formula  space group  theory  net moment [μB/atom]
triclinic C10H18CuN6S2  P-1  r2SCAN+rVV10  0.03